{"formula": "SrHg2PAs", "sg": "P4mm", "xc": "PET-OMAD-S (machine-learned potential)", "single-crystal elastic constant C11 [GPa]": 82.92, "single-crystal elastic constant C12 [GPa]": 20.63, "single-crystal elastic constant C13 [GPa]": 27.84, "single-crystal elastic constant C33 [GPa]": 56.95, "single-crystal elastic constant C44 [GPa]": 0.28}
{"formula": "Ag2WO4", "sg": "Fd-3m", "xc": "SevenNet-l3i5 (machine-learned potential)", "single-crystal elastic constant C11 [GPa]": 63.38, "single-crystal elastic constant C12 [GPa]": 63.74, "single-crystal elastic constant C44 [GPa]": 6.86}
{"formula": "InGaS2", "sg": "P-6m2", "case": "on the lattice of InGaSe2", "xc": "SevenNet-l3i5+D3(BJ) (machine-learned potential)", "single-crystal elastic constant C11 [GPa]": 58.33, "single-crystal elastic constant C12 [GPa]": 21.15, "single-crystal elastic constant C13 [GPa]": -0.14, "single-crystal elastic constant C33 [GPa]": -3.98, "single-crystal elastic constant C44 [GPa]": 5.33}
{"formula": "CaBSiN", "sg": "P4/nmm", "xc": "PET-OMAD-S (machine-learned potential)", "single-crystal elastic constant C11 [GPa]": 165.6, "single-crystal elastic constant C12 [GPa]": 92.80, "single-crystal elastic constant C13 [GPa]": 48.34, "single-crystal elastic constant C33 [GPa]": 267.1, "single-crystal elastic constant C44 [GPa]": -12.67}
{"formula": "Nb", "sg": "Im-3m", "xc": "SevenNet-0 (machine-learned potential)", "single-crystal elastic constant C11 [GPa]": 211.6, "single-crystal elastic constant C12 [GPa]": 156.7, "single-crystal elastic constant C44 [GPa]": -1.19, "lab value": "C11 247 GPa (bcc), C12 134 GPa (cubic, single crystal, 298 K), C44 28.7 GPa (single crystal, 300 K)"}
{"formula": "ordered GaTe0.5S0.5", "sg": "R-3m", "xc": "PET-OMat-S (machine-learned potential)", "single-crystal elastic constant C11 [GPa]": 66.83, "single-crystal elastic constant C12 [GPa]": 42.19, "single-crystal elastic constant C13 [GPa]": 43.70, "single-crystal elastic constant C33 [GPa]": 68.89, "single-crystal elastic constant C44 [GPa]": 9.95}
{"formula": "LaScO3", "sg": "P3m1", "xc": "r²SCAN", "remark": "doubtful: the cell is unstable against strain in DFT", "single-crystal elastic constant C11 [GPa]": 195.4, "single-crystal elastic constant C12 [GPa]": 158.0, "single-crystal elastic constant C13 [GPa]": 79.85, "single-crystal elastic constant C33 [GPa]": 139.1, "single-crystal elastic constant C44 [GPa]": 64.45}
{"formula": "SrMg2F6", "sg": "P-3m1", "xc": "GGA-PBEsol", "remark": "doubtful: the cell is unstable against strain in DFT", "single-crystal elastic constant C11 [GPa]": 95.60, "single-crystal elastic constant C12 [GPa]": 93.39, "single-crystal elastic constant C13 [GPa]": 74.35, "single-crystal elastic constant C33 [GPa]": 147.2, "single-crystal elastic constant C44 [GPa]": 60.21}
{"formula": "Pb2SnTiO6", "sg": "Fm-3m", "xc": "r²SCAN", "remark": "doubtful: the cell is unstable against strain in DFT", "single-crystal elastic constant C11 [GPa]": 317.9, "single-crystal elastic constant C12 [GPa]": 121.0, "single-crystal elastic constant C44 [GPa]": -126.9}
{"formula": "LaBiSc2O6", "sg": "P3m1", "xc": "SevenNet-l3i5 (machine-learned potential)", "single-crystal elastic constant C11 [GPa]": 155.7, "single-crystal elastic constant C12 [GPa]": 140.5, "single-crystal elastic constant C13 [GPa]": 69.95, "single-crystal elastic constant C33 [GPa]": 117.6, "single-crystal elastic constant C44 [GPa]": 44.69}
{"formula": "PtAgCuAl", "sg": "F-43m", "xc": "SevenNet-0 (machine-learned potential)", "single-crystal elastic constant C11 [GPa]": 145.8, "single-crystal elastic constant C12 [GPa]": 167.9, "single-crystal elastic constant C44 [GPa]": 15.31}
{"formula": "ZnPbAl", "sg": "P4mm", "xc": "GGA-PBEsol", "single-crystal elastic constant C11 [GPa]": 84.69, "single-crystal elastic constant C12 [GPa]": 29.40, "single-crystal elastic constant C13 [GPa]": 41.78, "single-crystal elastic constant C33 [GPa]": 83.44, "single-crystal elastic constant C44 [GPa]": -6.44}
{"formula": "Cu2MgSiO4", "sg": "P-3m1", "xc": "SevenNet-0 (machine-learned potential)", "single-crystal elastic constant C11 [GPa]": 171.3, "single-crystal elastic constant C12 [GPa]": 63.40, "single-crystal elastic constant C13 [GPa]": 97.21, "single-crystal elastic constant C33 [GPa]": 370.3, "single-crystal elastic constant C44 [GPa]": -31.85}
{"formula": "Fe", "sg": "Fm-3m", "xc": "CHGNet 0.3.0 (machine-learned potential)", "single-crystal elastic constant C11 [GPa]": 31.08, "single-crystal elastic constant C12 [GPa]": 52.60, "single-crystal elastic constant C44 [GPa]": 67.38}
{"formula": "cubic Ag2O", "sg": "Pn-3m", "xc": "PET-OMAD-S (machine-learned potential)", "single-crystal elastic constant C11 [GPa]": 79.59, "single-crystal elastic constant C12 [GPa]": 86.69, "single-crystal elastic constant C44 [GPa]": -2.71}
{"formula": "face-centered cubic Ta", "xc": "r²SCAN+rVV10", "remark": "doubtful: the cell is unstable against strain in DFT", "single-crystal elastic constant C11 [GPa]": 132.8, "single-crystal elastic constant C12 [GPa]": 236.9, "single-crystal elastic constant C44 [GPa]": 83.30}
{"formula": "Pd2Si", "sg": "P6_3/mmc", "xc": "PET-OMat-S (machine-learned potential)", "single-crystal elastic constant C11 [GPa]": 212.3, "single-crystal elastic constant C12 [GPa]": 242.9, "single-crystal elastic constant C13 [GPa]": 130.3, "single-crystal elastic constant C33 [GPa]": 178.6, "single-crystal elastic constant C44 [GPa]": 55.98}
{"formula": "In2Ga3NAs4", "sg": "R3m", "xc": "PET-OMAD-S (machine-learned potential)", "single-crystal elastic constant C11 [GPa]": 39.05, "single-crystal elastic constant C12 [GPa]": 101.7, "single-crystal elastic constant C13 [GPa]": 38.22, "single-crystal elastic constant C33 [GPa]": 140.2, "single-crystal elastic constant C44 [GPa]": 22.90}
{"formula": "AuAg2Sn", "sg": "P3m1", "xc": "PET-OMat-S (machine-learned potential)", "single-crystal elastic constant C11 [GPa]": 78.74, "single-crystal elastic constant C12 [GPa]": 77.19, "single-crystal elastic constant C13 [GPa]": 61.73, "single-crystal elastic constant C33 [GPa]": 128.6, "single-crystal elastic constant C44 [GPa]": 7.39}
{"formula": "Ni4N", "sg": "P-43m", "xc": "PET-OMat-S (machine-learned potential)", "single-crystal elastic constant C11 [GPa]": 177.4, "single-crystal elastic constant C12 [GPa]": 177.6, "single-crystal elastic constant C44 [GPa]": -2.09}
{"formula": "CuSbSe2", "sg": "R-3m", "xc": "SevenNet-0 (machine-learned potential)", "single-crystal elastic constant C11 [GPa]": 73.30, "single-crystal elastic constant C12 [GPa]": 86.45, "single-crystal elastic constant C13 [GPa]": 54.77, "single-crystal elastic constant C33 [GPa]": 89.51, "single-crystal elastic constant C44 [GPa]": 12.28}
{"formula": "PtGeSeTe", "sg": "R3m", "xc": "MACE-MPA-0 (machine-learned potential)", "single-crystal elastic constant C11 [GPa]": 78.13, "single-crystal elastic constant C12 [GPa]": 86.05, "single-crystal elastic constant C13 [GPa]": 50.61, "single-crystal elastic constant C33 [GPa]": 68.29, "single-crystal elastic constant C44 [GPa]": -59.98}
{"formula": "bct Sn", "sg": "I4/mmm", "xc": "GFN1-xTB (tight binding)", "single-crystal elastic constant C11 [GPa]": 123.1, "single-crystal elastic constant C12 [GPa]": 174.9, "single-crystal elastic constant C13 [GPa]": 162.5, "single-crystal elastic constant C33 [GPa]": 275.3, "single-crystal elastic constant C44 [GPa]": 92.17}
{"formula": "Zn3BiPAs2", "sg": "P-6m2", "xc": "MACE-MPA-0 (machine-learned potential)", "single-crystal elastic constant C11 [GPa]": 67.95, "single-crystal elastic constant C12 [GPa]": 52.32, "single-crystal elastic constant C13 [GPa]": 11.35, "single-crystal elastic constant C33 [GPa]": 96.15, "single-crystal elastic constant C44 [GPa]": -6.99}